compound & symmetry & system & method & result \\
\hline
RuO$_2$ & P4$_2$/mnm & +2.25% uniaxial deformation along [110], cell otherwise fixed & GFN1-xTB (tight binding) & strain energy 4.977 meV/atom; axial stress under uniaxial loading (tensile positive) 5.576 GPa \\
tetragonal Cu$_2$BaS$_2$ & - & -1.5% equibiaxial strain in (001) & PET-MAD-S 1.6 (machine-learned potential) & strain energy 3.547 meV/atom; half-trace of the in-plane stress tensor (compression negative) -2.107 GPa \\
zinc-blende CdSe & F$\bar{4}$3m & +1.6% (001) biaxial strain, out-of-plane dimension fixed & PBEsol & strain energy 4.585 meV/atom; half-trace of the in-plane stress tensor (compression negative) 1.665 GPa \\
GaInN$_2$ & R$\bar{3}$m & -3% equibiaxial strain in (0001) & GFN1-xTB (tight binding) & strain energy 15.44 meV/atom; half-trace of the in-plane stress tensor (compression negative) -6.844 GPa \\
wurtzite SiC & - & +4.5% (10$\bar{1}$0) biaxial strain, out-of-plane dimension fixed & PBEsol & strain energy 68.34 meV/atom; half-trace of the in-plane stress tensor (compression negative) 21.69 GPa \\
cubic BaF$_2$ & Fm$\bar{3}$m & -1.5% axial strain in the [110] direction & LDA & strain energy 1.091 meV/atom; axial stress under uniaxial loading (tensile positive) -1.109 GPa \\
tetragonal TiPbO$_3$ & - & +2.4% (001) biaxial strain, out-of-plane dimension fixed & optB88-vdW & strain energy 14.96 meV/atom; half-trace of the in-plane stress tensor (compression negative) 7.241 GPa \\
Be2C & Fm-3m & +1.6% uniaxial strain along [111], other dimensions held & rSCAN & strain energy 2.485 meV/atom; axial stress under uniaxial loading (tensile positive) 7.325 GPa \\
ZnCdSe$_2$ & P$\bar{4}$m2 & -1% axial strain in the [001] direction & Stillinger-Weber (force field) & strain energy 0.504 meV/atom; axial stress under uniaxial loading (tensile positive) -0.639 GPa \\
cristobalite-type BPO$_4$ & - & +1% equibiaxial strain in (100) & MACE-MPA-0+D3(BJ) (machine-learned potential) & strain energy 1.276 meV/atom; half-trace of the in-plane stress tensor (compression negative) 1.891 GPa \\
antifluorite Rb$_2$S & - & +2.25% axial strain in the [001] direction & PBE+D4 & strain energy 1.498 meV/atom; axial stress under uniaxial loading (tensile positive) 0.566 GPa \\
ZnMgSe$_2$ & R$\bar{3}$m & -3.6% uniaxial deformation along [0001], cell otherwise fixed & MACE-MPA-0 (machine-learned potential) & strain energy 10.09 meV/atom; axial stress under uniaxial loading (tensile positive) -4.576 GPa \\
hexagonal close-packed Re & - & -1.5% equibiaxial strain in (10$\bar{1}$0) & EAM (force field) & strain energy 13.63 meV/atom; half-trace of the in-plane stress tensor (compression negative) -10.02 GPa \\
MgGeN$_2$ & R$\bar{3}$m & +3% equibiaxial strain in (0001) & PET-MAD-S 1.6+D3(BJ) (machine-learned potential) & strain energy 29.70 meV/atom; half-trace of the in-plane stress tensor (compression negative) 16.02 GPa \\
Li$_2$O & Fm$\bar{3}$m & +1.2% equibiaxial strain in (111) & r2SCAN & strain energy -0.006 meV/atom; half-trace of the in-plane stress tensor (compression negative) 1.538 GPa \\
SrMg2N2 & P-3m1 & -0.8% uniaxial strain along [11-20] & PET-MAD-S 1.6 (machine-learned potential) & strain energy 0.508 meV/atom; axial stress under uniaxial loading (tensile positive) -1.386 GPa \\